DFT results

formula & space group & theory & remark & result \\
\hline
ZrMoP & P-62m & GGA-PBEsol & doubtful & electronic DOS in a window of about ±0.2 eV centered on the Fermi energy 0.394 states/eV per atom \\
Zr3Nb2Ga3 & P63/mcm & r2SCAN+rVV10 & - & electronic DOS in a window of about ±0.4 eV centered on the Fermi energy 0.568 states/eV per atom \\